CdK₄O₃ (Imm2) by HSE06 → computed min. direct gap 2.68 eV, computed Eg^SOC 2.61 eV
NbCr2C2 (P-3m1) by r2SCAN → E_form -0.25 eV per atom
AlIrSi (Pnma) by r2SCAN → E_form -0.57 eV per atom
GaCo₈ (I4/mmm) by r2SCAN → V/N 11.1 Å^3/atom
Zr4TaNbN6 (P-62m) by r2SCAN → D_calc 7.87 g cm⁻³, formation energy with respect to competing phases 183 meV atom⁻¹, atomization energy per atom 7.06 eV per atom, density of states at the Fermi energy 0.47 per eV per atom
Mn3CoSb5 (P63/mmc) by r2SCAN+rVV10 → D_calc 7.22 g cm⁻³, formation energy with respect to competing phases 66 meV atom⁻¹, atomization energy per atom 3.41 eV per atom, density of states at the Fermi energy 0.36 per eV per atom
TaCa₂Te₄ (P-1) by r2SCAN → E_form -1.24 eV per atom
WV₆Y (P2₁/m) by r2SCAN (remark: the magnetic order is undecided) → highest magnetic moment on any atom 1.92 μB, Js 0.11 T, absolute spin polarisation at the Fermi level 4 %